Calculated properties

[HSE06 on r²SCAN geometries] amorphous InGaZnO4, Ga atom (bonded to 6 O; 3.05 Å from the defect) at interstitial H (charge -1; as H on metal; nearest metals In at 1.8 Å, In at 1.8 Å, Ga at 2.7 Å, Ga at 3.1 Å and In at 3.2 Å) (remark: such values missed their lab check; a learned potential made the glass; usually not the lowest form at this charge): NQCC C_Q for Ga-71 = -18.5 MHz
[LAK on r²SCAN geometries] a-In–Ga–Zn–O with cation ratio In:Ga:Zn = 1:3:2, O atom (bonded to 1 In, 1 Ga and 1 Zn; 3.19 Å from the defect) at an O vacancy (charge 0; the missing O was bonded to 2 Ga and 1 Zn; nearest metals Ga at 1.5 Å, Ga at 1.8 Å, Zn at 2.7 Å, Ga at 3.4 Å and Zn at 3.5 Å) (remark: such values missed their lab check; a learned potential made the glass): NQCC C_Q for ¹⁷O = 3.71 MHz
[ωB97M-V/SMD//B3LYP-D4] water-induced Si–Ge bond scission in aqueous SiHF2-GeH3 (a molecular model of SiGe), microsolvated by 3 additional waters, in pure water, associative channel, not the lowest located (remark: this method missed its lab check; ωB97M-V's barriers for Ge and SiGe are far above those from measured etch rates): Gibbs energy of activation at 25 °C taken as the largest increase from the reactants or any preceding minimum = 66.4 kJ mol⁻¹
[HSE06 + Boltzmann transport with a constant mean free path] trigonal BaSi2, r2SCAN-optimized geometry (remark: not checked against measurements): orbital magnetoresistance with the field perpendicular to the current (three-axis average, field × mean free path = 100 T nm) = 1.1 %, orbital magnetoresistance with the field perpendicular to the current (three-axis average, field × mean free path = 1000 T nm) = 45 %, orbital Δρ∥/ρ0 averaged over three axes at Bℓ = 100 T·nm = 0.67 %, orbital Δρ∥/ρ0 averaged over three axes at Bℓ = 1000 T·nm = 22 %
[rev-vdW-DF2] N2H4 adsorbed on the MeCp-precovered Ir(111) surface (1.2 MeCp/nm²), cell cross-section 1.61 nm^2: q_Bader(ads) = 0.21 e, ΔΦ_ads = -0.22 eV, highest harmonic wavenumber of the adsorbate = 3377 1/cm
[r²SCAN+rVV10//rev-vdW-DF2] CH3Cl(ads) on Al-terminated CuAl2(001), θ phase (remark: the same calculation in rev-vdW-DF2 missed its lab check on binding energies): harmonic free energy of adsorption at 10 Pa and 200 °C = 0.68 eV, harmonic free energy of adsorption at 10 Pa and 300 °C = 0.88 eV, harmonic free energy of adsorption at 10 Pa and 400 °C = 1.08 eV
[HSE] interstitial H near the interface of nitrided SiO2 on 4H-SiC(11-20), 5.5 Å from interface 1 in a-SiO2, bonded to 1 O for q = +1 and to 1 Si for q = -1 (remark: one site in one model; its depth differs with its charge): net spin magnetic moment in charge state +1 = 0.00 Bohr magnetons, distance from the H atom to its nearest bonded neighbor, O, in the +1 charge state = 0.973 Å, Q(H) from IAO analysis, charge state +1 = 0.46 e
[CCSD(T) with measured sublimation enthalpies] reaction MoO2Cl2(g) + 4 BH3(g) → Mo(s) + 2 BH2Cl(g) + 2 BH2OH(g) + H2(g): ΔH_298K for the reaction = -5.20 eV